Calculated properties

harmonic transition-state theory on rev-vdW-DF2 predicts that bond scission in SiICH3* yielding SiCH3* + I* on Si-terminated TiSi(210) (axes chosen so that b < c < a) (remark: this method missed its lab check on barriers) has a base-10 logarithm of the forward reaction rate constant in s⁻¹ at 200 °C of 10.9, a base-10 logarithm of the forward reaction rate constant in s⁻¹ at 300 °C of 11.2, a base-10 logarithm of the forward reaction rate constant in s⁻¹ at 400 °C of 11.4 and a log10 of the reverse rate coefficient in s⁻¹ per surface site at 300 °C, for unit coverages of the reacting species of 12.5. harmonic transition-state theory on r²SCAN+rVV10//rev-vdW-DF2 gives Mo–ring bond cleavage in adsorbed Mo(cyclo[C(CHCH3)CHCHCHCHCH]) on Mo(110), giving Mo* and cyclo[C(CHCH3)CHCHCHCHCH]* (remark: the same calculation in rev-vdW-DF2 missed its lab check on barriers; close to its periodic image, so may depend on the cell's size) a base-10 logarithm of the forward reaction rate constant in s⁻¹ at 200 °C of 6.5, a base-10 logarithm of the forward reaction rate constant in s⁻¹ at 300 °C of 7.7, a base-10 logarithm of the forward reaction rate constant in s⁻¹ at 400 °C of 8.5 and a log10 of the reverse rate coefficient in s⁻¹ per surface site at 300 °C, for unit coverages of the reacting species of 6.1. harmonic transition-state theory on r²SCAN+rVV10//rev-vdW-DF2 gives the reaction CH3N(CH3)CH2CNCH3* → CH3NCCH2* + N(CH3)2* on Si-terminated CoSi2(111) (remark: the same calculation in rev-vdW-DF2 missed its lab check on barriers) a base-10 logarithm of the forward reaction rate constant in s⁻¹ at 200 °C of 6.0, a base-10 logarithm of the forward reaction rate constant in s⁻¹ at 300 °C of 7.4, a base-10 logarithm of the forward reaction rate constant in s⁻¹ at 400 °C of 8.4 and a log10 of the reverse rate coefficient in s⁻¹ per surface site at 300 °C, for unit coverages of the reacting species of 0.9. harmonic transition-state theory on optB88-vdW//rev-vdW-DF2 gives the loss of one H atom from adsorbed CH3N to the Ir(111) surface, leaving CH2N* and H* (remark: the same calculation in rev-vdW-DF2 missed its lab check on barriers) a base-10 logarithm of the forward reaction rate constant in s⁻¹ at 200 °C of 2.1, a base-10 logarithm of the forward reaction rate constant in s⁻¹ at 300 °C of 4.0, a base-10 logarithm of the forward reaction rate constant in s⁻¹ at 400 °C of 5.3 and a log10 of the reverse rate coefficient in s⁻¹ per surface site at 300 °C, for unit coverages of the reacting species of 5.3. harmonic transition-state theory on RPBE//rev-vdW-DF2 predicts that the loss of one H atom from adsorbed CH3C(CH3)OH to the Co(0001) surface, leaving CH3C(CH2)OH* and H* has a base-10 logarithm of the forward reaction rate constant in s⁻¹ at 200 °C of 8.4, a base-10 logarithm of the forward reaction rate constant in s⁻¹ at 300 °C of 9.2, a base-10 logarithm of the forward reaction rate constant in s⁻¹ at 400 °C of 9.7 and a log10 of the reverse rate coefficient in s⁻¹ per surface site at 300 °C, for unit coverages of the reacting species of 5.3. harmonic transition-state theory on RPBE//rev-vdW-DF2 gives the reaction Ni(CH2CHCH2)(Cp)* → Ni(CH2CHCH)(Cp)* + H* on Ni/Si-terminated NiSi(111) a base-10 logarithm of the forward reaction rate constant in s⁻¹ at 200 °C of -0.7, a base-10 logarithm of the forward reaction rate constant in s⁻¹ at 300 °C of 1.7, a base-10 logarithm of the forward reaction rate constant in s⁻¹ at 400 °C of 3.4, a log10 of the reverse rate coefficient in s⁻¹ per surface site at 300 °C, for unit coverages of the reacting species of -9.0 and a log10 γ at 300 °C, γ = reaction probability per gas-surface collision of -12.3. harmonic transition-state theory on r²SCAN+rVV10//rev-vdW-DF2 gives the formation of NH2* and HCl* from NH3* and Cl* on the (001) facet of β-Mo2N terminated by both molybdenum and nitrogen (remark: the same calculation in rev-vdW-DF2 missed its lab check on barriers; the program warned about an electronic state) a 200 °C forward rate constant per site at unit coverages, log10(k/s⁻¹) of -5.8, a 300 °C forward rate constant per site at unit coverages, log10(k/s⁻¹) of -2.7 and a 400 °C forward rate constant per site at unit coverages, log10(k/s⁻¹) of -0.6. harmonic transition-state theory on optB88-vdW//rev-vdW-DF2 gives the reaction SiHN(CH3)2* → SiN(CH3)2* + H* on Si-terminated Mo3Si(110) (remark: the same calculation in rev-vdW-DF2 missed its lab check on barriers) a base-10 logarithm of the forward reaction rate constant in s⁻¹ at 200 °C of 8.8, a base-10 logarithm of the forward reaction rate constant in s⁻¹ at 300 °C of 9.6 and a base-10 logarithm of the forward reaction rate constant in s⁻¹ at 400 °C of 10.2. harmonic transition-state theory on r²SCAN+rVV10//rev-vdW-DF2 gives CH3CH(CH3)NCHCH3* → CH3CH(CH3)NCCH3* + H* on the Al-terminated θ-CuAl2(001) surface (remark: the same calculation in rev-vdW-DF2 missed its lab check on barriers) a base-10 logarithm of the forward reaction rate constant in s⁻¹ at 200 °C of 2.5, a base-10 logarithm of the forward reaction rate constant in s⁻¹ at 300 °C of 4.5, a base-10 logarithm of the forward reaction rate constant in s⁻¹ at 400 °C of 5.9, a log10 of the reverse rate coefficient in s⁻¹ per surface site at 300 °C, for unit coverages of the reacting species of 11.2 and a log10 γ at 300 °C, γ = reaction probability per gas-surface collision of 0.0. harmonic transition-state theory on r²SCAN+rVV10//rev-vdW-DF2 predicts that bond scission in cyclo[C(CH(CH3)2)CH2CH2C(CH3)CHCH]* that forms cyclo[C(CH(CH3)2)CHCH2C(CH3)CHCH]* and an adatom of H on Ru(0001) (remark: the same calculation in rev-vdW-DF2 missed its lab check on barriers) has a base-10 logarithm of the forward reaction rate constant in s⁻¹ at 200 °C of 10.1, a base-10 logarithm of the forward reaction rate constant in s⁻¹ at 300 °C of 10.7, a base-10 logarithm of the forward reaction rate constant in s⁻¹ at 400 °C of 11.1, a log10 of the reverse rate coefficient in s⁻¹ per surface site at 300 °C, for unit coverages of the reacting species of 1.8 and a log10 γ at 300 °C, γ = reaction probability per gas-surface collision of 0.0. harmonic transition-state theory on RPBE//rev-vdW-DF2 predicts that adsorbed Si2H6 + adsorbed F → adsorbed SiH3SiH2 + adsorbed HF on Si-terminated tetragonal WSi2(112) has a 200 °C forward rate constant per site at unit coverages, log10(k/s⁻¹) of -8.9, a 300 °C forward rate constant per site at unit coverages, log10(k/s⁻¹) of -5.2, a 400 °C forward rate constant per site at unit coverages, log10(k/s⁻¹) of -2.6 and a log10 of the reverse rate coefficient in s⁻¹ per surface site at 300 °C, for unit coverages of the reacting species of 1.1. harmonic transition-state theory on optB88-vdW//rev-vdW-DF2 predicts that the surface reaction Al(CH3)3(ads) + RuCl2(CO)3(ads) → Al(CH3)3Cl(ads) + RuCl(CO)3(ads) on Al-terminated RuAl(100) (remark: the same calculation in rev-vdW-DF2 missed its lab check on barriers; no saddle, as the path falls straight to the products) has a 200 °C forward rate constant per site at unit coverages, log10(k/s⁻¹) of 13.0, a 300 °C forward rate constant per site at unit coverages, log10(k/s⁻¹) of 12.9 and a 400 °C forward rate constant per site at unit coverages, log10(k/s⁻¹) of 12.7. harmonic transition-state theory on optB88-vdW//rev-vdW-DF2 gives the reaction cyclo[CH2CH2CH2CH2CH2CH2]* → cyclo[CH2CH2CH2CH2CH2CH]* + H* on Si-terminated hexagonal MoSi2(10-11) (remark: the same calculation in rev-vdW-DF2 missed its lab check on barriers) a base-10 logarithm of the forward reaction rate constant in s⁻¹ at 200 °C of -3.8, a base-10 logarithm of the forward reaction rate constant in s⁻¹ at 300 °C of -1.0, a base-10 logarithm of the forward reaction rate constant in s⁻¹ at 400 °C of 0.9, a log10 of the reverse rate coefficient in s⁻¹ per surface site at 300 °C, for unit coverages of the reacting species of -2.5 and a log10 γ at 300 °C, γ = reaction probability per gas-surface collision of -11.4. harmonic transition-state theory on RPBE//rev-vdW-DF2 predicts that the reaction RhO(hfac)* → Rh(hfac)* + O* on Rh(111) (hfac: hexafluoroacetylacetonate) has a base-10 logarithm of the forward reaction rate constant in s⁻¹ at 200 °C of 8.0, a base-10 logarithm of the forward reaction rate constant in s⁻¹ at 300 °C of 9.0, a base-10 logarithm of the forward reaction rate constant in s⁻¹ at 400 °C of 9.6 and a log10 of the reverse rate coefficient in s⁻¹ per surface site at 300 °C, for unit coverages of the reacting species of 9.8. harmonic transition-state theory on rev-vdW-DF2 predicts that CH2CO* dissociation into CH2* and CO* on Pt(111) (remark: this method missed its lab check on barriers) has a base-10 logarithm of the forward reaction rate constant in s⁻¹ at 200 °C of 3.7, a base-10 logarithm of the forward reaction rate constant in s⁻¹ at 300 °C of 5.5, a base-10 logarithm of the forward reaction rate constant in s⁻¹ at 400 °C of 6.7, a log10 of the reverse rate coefficient in s⁻¹ per surface site at 300 °C, for unit coverages of the reacting species of 1.1 and a log10 γ at 300 °C, γ = reaction probability per gas-surface collision of 0.0. harmonic transition-state theory on r²SCAN+rVV10//rev-vdW-DF2 gives the reaction Ta((CH3)3CN)(N(CH3)2)3(NH2)* → Ta((CH3)3CN)(N(CH3)2)2(NH2)* + N(CH3)2* on N-terminated ε-TaN(10-11) (remark: the same calculation in rev-vdW-DF2 missed its lab check on barriers) a base-10 logarithm of the forward reaction rate constant in s⁻¹ at 200 °C of 4.4, a base-10 logarithm of the forward reaction rate constant in s⁻¹ at 300 °C of 5.7, a base-10 logarithm of the forward reaction rate constant in s⁻¹ at 400 °C of 6.7 and a log10 of the reverse rate coefficient in s⁻¹ per surface site at 300 °C, for unit coverages of the reacting species of -7.9. harmonic transition-state theory on rev-vdW-DF2 predicts that the reaction IrH(PF3)2* → IrH(PF3)* + PF3* on Al/Ir-terminated IrAl(110) (remark: this method missed its lab check on barriers; only an estimate, as no saddle converged) has a base-10 logarithm of the forward reaction rate constant in s⁻¹ at 200 °C of 2.7, a base-10 logarithm of the forward reaction rate constant in s⁻¹ at 300 °C of 4.4, a base-10 logarithm of the forward reaction rate constant in s⁻¹ at 400 °C of 5.6 and a log10 of the reverse rate coefficient in s⁻¹ per surface site at 300 °C, for unit coverages of the reacting species of 0.7. harmonic transition-state theory on optB88-vdW//rev-vdW-DF2 gives the reaction CH2C(N)CH2O* + O* → CH2C(N)CHO* + OH* on the Cu(111) surface (remark: the same calculation in rev-vdW-DF2 missed its lab check on barriers) a 200 °C forward rate constant per site at unit coverages, log10(k/s⁻¹) of 3.4, a 300 °C forward rate constant per site at unit coverages, log10(k/s⁻¹) of 5.1, a 400 °C forward rate constant per site at unit coverages, log10(k/s⁻¹) of 6.2 and a log10 of the reverse rate coefficient in s⁻¹ per surface site at 300 °C, for unit coverages of the reacting species of -1.2. harmonic transition-state theory on rev-vdW-DF2 gives the reaction Ni(acac)* → Ni* + acac* on Al/Ni-terminated NiAl(110) precovered with 6.4 O per nm² (0.94 nm² cell, acac: acetylacetonate) (remark: this method missed its lab check on clean surfaces' barriers; the surface itself rearranges; the saddle has no imaginary mode on a rigid slab; the search may have missed a lower arrangement of the layer) a base-10 logarithm of the forward reaction rate constant in s⁻¹ at 200 °C of 5.7, a base-10 logarithm of the forward reaction rate constant in s⁻¹ at 300 °C of 6.9 and a base-10 logarithm of the forward reaction rate constant in s⁻¹ at 400 °C of 7.7. harmonic transition-state theory on optB88-vdW//rev-vdW-DF2 gives CH3NH* dissociation to CH3* and NH* on the Si termination of ZrSi2(021) (c < a < b setting) (remark: the same calculation in rev-vdW-DF2 missed its lab check on barriers) a base-10 logarithm of the forward reaction rate constant in s⁻¹ at 200 °C of -8.9, a base-10 logarithm of the forward reaction rate constant in s⁻¹ at 300 °C of -5.0, a base-10 logarithm of the forward reaction rate constant in s⁻¹ at 400 °C of -2.2 and a log10 of the reverse rate coefficient in s⁻¹ per surface site at 300 °C, for unit coverages of the reacting species of -13.1. harmonic transition-state theory on r²SCAN+rVV10//rev-vdW-DF2 gives SiF2I2* -> SiFI2* + F* on δ-Ni2Si(100) with Ni termination, in the b < a < c setting (remark: the same calculation in rev-vdW-DF2 missed its lab check on barriers; the path may rise further; only an estimate, as no saddle converged; further bonds break past the saddle) a base-10 logarithm of the forward reaction rate constant in s⁻¹ at 200 °C of 10.1, a base-10 logarithm of the forward reaction rate constant in s⁻¹ at 300 °C of 10.5, a base-10 logarithm of the forward reaction rate constant in s⁻¹ at 400 °C of 10.7, a log10 of the reverse rate coefficient in s⁻¹ per surface site at 300 °C, for unit coverages of the reacting species of 3.8 and a log10 γ at 300 °C, γ = reaction probability per gas-surface collision of 0.0. harmonic transition-state theory on rev-vdW-DF2 predicts that the reaction Hacac* → acac* + H* on Ru/Si-terminated CsCl-type RuSi(110) (Hacac: acetylacetone (enol), acac: acetylacetonate) (remark: this method missed its lab check on barriers) has a base-10 logarithm of the forward reaction rate constant in s⁻¹ at 200 °C of 9.0, a base-10 logarithm of the forward reaction rate constant in s⁻¹ at 300 °C of 10.1, a base-10 logarithm of the forward reaction rate constant in s⁻¹ at 400 °C of 10.8, a log10 of the reverse rate coefficient in s⁻¹ per surface site at 300 °C, for unit coverages of the reacting species of 7.1 and a log10 γ at 300 °C, γ = reaction probability per gas-surface collision of -2.2. harmonic transition-state theory on optB88-vdW//rev-vdW-DF2 predicts that SiBrI(ads) → SiBr(ads) + I(ads) on Si-terminated NbSi2(10-12) (remark: the same calculation in rev-vdW-DF2 missed its lab check on barriers; the saddle has no imaginary mode on a rigid slab; the surface itself rearranges) has a base-10 logarithm of the forward reaction rate constant in s⁻¹ at 200 °C of 12.9, a base-10 logarithm of the forward reaction rate constant in s⁻¹ at 300 °C of 12.8, a base-10 logarithm of the forward reaction rate constant in s⁻¹ at 400 °C of 12.7 and a log10 of the reverse rate coefficient in s⁻¹ per surface site at 300 °C, for unit coverages of the reacting species of 4.9. harmonic transition-state theory on optB88-vdW//rev-vdW-DF2 predicts that the breakup of surface-bound SiH2I2 into surface-bound SiHI2 and H fragments on (021)-oriented, Si-terminated C49 TiSi2 (crystal axes chosen so that a < c < b) (remark: the same calculation in rev-vdW-DF2 missed its lab check on barriers; it probably has a faster way to split; the saddle is mainly another motion than the bond's breaking; further bonds break past the saddle) has a base-10 logarithm of the forward reaction rate constant in s⁻¹ at 200 °C of 9.9, a base-10 logarithm of the forward reaction rate constant in s⁻¹ at 300 °C of 10.3, a base-10 logarithm of the forward reaction rate constant in s⁻¹ at 400 °C of 10.6 and a log10 γ at 300 °C, γ = reaction probability per gas-surface collision of -1.7. harmonic transition-state theory on optB88-vdW//rev-vdW-DF2 gives the reaction Al(CH3CH(CH2)CH3)* → Al* + CH3CH(CH2)CH3* on Al-terminated γ-TiAl(110) (remark: the same calculation in rev-vdW-DF2 missed its lab check on barriers) a base-10 logarithm of the forward reaction rate constant in s⁻¹ at 200 °C of -0.2, a base-10 logarithm of the forward reaction rate constant in s⁻¹ at 300 °C of 2.1, a base-10 logarithm of the forward reaction rate constant in s⁻¹ at 400 °C of 3.7 and a log10 of the reverse rate coefficient in s⁻¹ per surface site at 300 °C, for unit coverages of the reacting species of 10.9. harmonic transition-state theory on r²SCAN+rVV10//rev-vdW-DF2 gives transfer of one I atom from adsorbed cyclo[CH(SiI2)CHCHCHCH] to the surface, giving cyclo[CH(SiI)CHCHCHCH]*, on the silicon-terminated (111) facet of NiSi2 (remark: the same calculation in rev-vdW-DF2 missed its lab check on barriers) a base-10 logarithm of the forward reaction rate constant in s⁻¹ at 200 °C of 6.9, a base-10 logarithm of the forward reaction rate constant in s⁻¹ at 300 °C of 7.9, a base-10 logarithm of the forward reaction rate constant in s⁻¹ at 400 °C of 8.7 and a log10 of the reverse rate coefficient in s⁻¹ per surface site at 300 °C, for unit coverages of the reacting species of 7.2. harmonic transition-state theory on r²SCAN+rVV10//rev-vdW-DF2 gives chlorine transfer from adsorbed SiClN(C(CH3)(NCH3))(CH3) to the Co/Si-terminated CoSi(100) surface leaving adsorbed SiN(C(CH3)(NCH3))(CH3) (remark: the same calculation in rev-vdW-DF2 missed its lab check on barriers; the slab's lower magnetic state isn't used) a base-10 logarithm of the forward reaction rate constant in s⁻¹ at 200 °C of 10.0, a base-10 logarithm of the forward reaction rate constant in s⁻¹ at 300 °C of 10.6, a base-10 logarithm of the forward reaction rate constant in s⁻¹ at 400 °C of 11.0 and a log10 of the reverse rate coefficient in s⁻¹ per surface site at 300 °C, for unit coverages of the reacting species of 13.0. harmonic transition-state theory on RPBE//rev-vdW-DF2 predicts that the reaction Sc(MeCp)* + H* → Sc* + MeCpH* on Al/Sc-terminated Al3Sc(111) (MeCpH: 1-methylcyclopentadiene) (remark: only an estimate, as no saddle converged) has a 200 °C forward rate constant per site at unit coverages, log10(k/s⁻¹) of -21.9, a 300 °C forward rate constant per site at unit coverages, log10(k/s⁻¹) of -16.0, a 400 °C forward rate constant per site at unit coverages, log10(k/s⁻¹) of -11.9 and a log10 of the reverse rate coefficient in s⁻¹ per surface site at 300 °C, for unit coverages of the reacting species of 6.9. harmonic transition-state theory on r²SCAN+rVV10//rev-vdW-DF2 predicts that the reaction cyclo[CCHCHCHCH]* → CHCHCHCHC* on Si-terminated PtSi(011) (axes b < a < c) (remark: the same calculation in rev-vdW-DF2 missed its lab check on barriers) has a base-10 logarithm of the forward reaction rate constant in s⁻¹ at 200 °C of -9.0, a base-10 logarithm of the forward reaction rate constant in s⁻¹ at 300 °C of -5.1 and a base-10 logarithm of the forward reaction rate constant in s⁻¹ at 400 °C of -2.2. harmonic transition-state theory on optB88-vdW//rev-vdW-DF2 gives the reaction cyclo[CH2CH2CH2CH2CH]* → cyclo[CH2CH2CH2CHCH]* + H* on W(110) (remark: the same calculation in rev-vdW-DF2 missed its lab check on barriers) a base-10 logarithm of the forward reaction rate constant in s⁻¹ at 200 °C of 11.8, a base-10 logarithm of the forward reaction rate constant in s⁻¹ at 300 °C of 12.0, a base-10 logarithm of the forward reaction rate constant in s⁻¹ at 400 °C of 12.2 and a log10 of the reverse rate coefficient in s⁻¹ per surface site at 300 °C, for unit coverages of the reacting species of 5.1.